* beta-Au₂CuAl: r2SCAN, from the Fermi surface mean intraband plasma frequency 9.00 eV
* WTe2I (space group Pmmn): r2SCAN+rVV10, from the Fermi surface mean intraband plasma frequency 3.76 eV
* ScCuGe (space group P6̄2m, No. 189): r2SCAN, from the Fermi surface mean intraband plasma frequency 1.84 eV
* LaW₂O₆ (space group P4/mmm, No. 123): r2SCAN, from the Fermi surface mean intraband plasma frequency 3.06 eV
* BaGe6 (space group Cmcm): r2SCAN+rVV10, from the Fermi surface mean intraband plasma frequency 4.46 eV
* Sr₄InGe₃ (space group Imm2, No. 44): r2SCAN, from the Fermi surface mean intraband plasma frequency 2.64 eV
* Li₅BCH₂ (space group P6̄m2, No. 187): r2SCAN, from the Fermi surface mean intraband plasma frequency 4.01 eV
* YTe5 (space group Cmcm): r2SCAN+rVV10, from the Fermi surface mean intraband plasma frequency 5.69 eV
* LaPd₂Ga₃ (space group P6/mmm, No. 191): r2SCAN+rVV10, from the Fermi surface mean intraband plasma frequency 5.60 eV
* ThMn₂SiC (space group Cmcm, No. 63): r2SCAN, from the Fermi surface mean intraband plasma frequency 0.73 eV
* Ni₃Pb₂S₂ (space group R3̄m, No. 166): r2SCAN, from the Fermi surface mean intraband plasma frequency 2.04 eV
* Mo₂In₉S₄ (space group P3̄m1, No. 164): r2SCAN+rVV10, from the Fermi surface mean intraband plasma frequency 6.17 eV
* Zr₂P₃Se (space group P4mm, No. 99): r2SCAN+rVV10, from the Fermi surface mean intraband plasma frequency 4.77 eV
* Pd2Te2I (space group P-3m1): r2SCAN+rVV10, from the Fermi surface mean intraband plasma frequency 4.32 eV
* Chevrel-type NaMo₆S₈: r2SCAN, from the Fermi surface mean intraband plasma frequency 1.80 eV
* millerite (nickel sulphide): r2SCAN, from the Fermi surface mean intraband plasma frequency 3.02 eV